{"compound": "amorphous In-Zn oxide (In:Zn = 2:1)", "system": "In atom (bonded to 5 O at 2.01 to 2.26 Å), defect-free, quenched sample 2", "method": "LAK on r²SCAN geometries", "remark": "such values missed their lab check, which had only other elements; a learned potential made the glass; the sign means little, as η is near 1", "quadrupole coupling C_Q of ¹¹⁵In [MHz]": -273}
{"compound": "(101) surface of α-cristobalite SiO₂ with 4.9 Q³ silanols/nm²", "system": "band of the antisymmetric deformation of CH3 bonded to O (2 modes per cell) at the reacting site after the step O-H* + Si(nPr)(OMe)3 → O-Si(nPr)(OMe)2* + MeOH, in-plane cell area of 1.6 nm²", "method": "DFT (PBEsol)", "remark": "such values missed their lab check in r2SCAN+rVV10; the product may have lower forms", "harmonic wavenumber (intensity-weighted mean) [cm-1]": 1428}